Calculated properties

According to r²SCAN, GaSb (space group F-43m) (in tension along [211], other stresses relaxed) has a transverse strain (along [01-1], at 15% tensile strain) of -2.6 %, a transverse strain (along [01-1], at 17.5% tensile strain) of -2.8 %, a transverse strain (along [01-1], at 19.1% tensile strain) of -2.9 %, a transverse strain (along [01-1], at 20% tensile strain) of -2.9 %, a transverse strain (along [01-1], at 21.2% tensile strain) of -3.0 % and a transverse strain (along [01-1], at 22.5% tensile strain) of -2.9 %.
At the r²SCAN level, the Ga–vacancy complex (Ga_Si–Vac_Si) in 4H-SiC (on the hexagonal site of Si and the hexagonal site of Si, net spin 2 μB at charge -1 and 3 μB at charge -2) (remark: the same atoms are lower as another defect; the spin is unsure; may be a broken-symmetry spin state; the pair isn't bound at some charges; such barriers missed their lab check, and real ones can be far lower) shows a classical capture barrier from the configuration-coordinate curves (electron capture at charge -1) of 1.28 eV, a Marcus capture barrier (electron capture at charge -1) of 1.31 eV, a classical capture barrier from the configuration-coordinate curves (hole capture at charge -2) of 1.83 eV and a Marcus capture barrier (hole capture at charge -2) of 1.59 eV.
According to PBEsol at r²SCAN's lattice, the Al–Li complex (Al_Zn–Li_Zn) in ZnSe (charge 0, Cs symmetry) has a mean distance from Li to 4 Se neighbours (for the defect's Li, 64-site cell, one k-point) of 2.479 Å and a mean distance from Al to 4 Se neighbours (for the defect's Al, 64-site cell, one k-point) of 2.424 Å.
According to scalar-relativistic r²SCAN, an isolated pair of neutral Re and Os atoms (lowest electronic state found, classical scattering by the repulsive part of the potential, Os striking Re at rest, by laboratory energy) (remark: not checked against measurements) has a nuclear stopping cross section (at 202 eV) of 513 eV Å², a nuclear stopping cross section (at 606 eV) of 1070 eV Å², a nuclear stopping cross section (at 2022 eV) of 2190 eV Å² and a nuclear stopping cross section (at 6065 eV) of 3900 eV Å².
According to ωB97X-D3(BJ), gaseous BMe2(acac)⁺ (doublet, cation of: (acetylacetonato)dimethylborane) has a highest Hirshfeld spin population on one methyl ligand of 0.70 and a Hirshfeld spin population on the acetylacetonato ligand of 0.13.
According to r²SCAN, an O atom (bonded to 4 In; 2.74 Å from the defect) at an O vacancy (charge 0; the missing O was bonded to 4 In; nearest metals In at 1.4 Å, In at 2.1 Å, In at 2.2 Å, In at 2.5 Å and In at 3.8 Å) in non-crystalline In–Ga–Zn oxide with [In]:[Ga]:[Zn] = 10:1:1 (remark: not checked against measurements; a learned potential made the glass; it may ionize in a larger cell; with the core hole its sign may differ) has an initial-state O 1s binding-energy shift (relative to its element's mean in the defect-free film) of 0.10 eV and an initial-state O 1s binding-energy shift (relative to the same atom without the defect) of -0.13 eV.
According to r²SCAN, a Ga atom (with a share of the trapped electrons; neighbours O at 1.88, 1.93 and 2.01 Å; nearest metal Zn at 2.54 Å; 1.52 Å from the defect) at an O vacancy (charge 0; the missing O was bonded to 1 In, 2 Ga and 1 Zn; nearest metals Ga at 1.5 Å, Zn at 1.8 Å, In at 2.3 Å, Ga at 2.8 Å and Zn at 3.1 Å) in non-crystalline In–Ga–Zn oxide with [In]:[Ga]:[Zn] = 1:4:1 (remark: a learned potential made the glass) has a gain of s electrons in the atom's sphere (relative to the same atom without the defect) of 0.18.
At the rev-vdW-DF2 level, the AlI3 adsorbate on the aluminum-terminated (110) face of Al3Ta already covered by 17.2 additional aluminum atoms per square nanometer (1.4 nm² cell) shows a net Bader charge on the adsorbate of -0.73 e, a work function change on adsorption of 0.46 eV and a highest harmonic wavenumber of the adsorbate of 317 cm-1.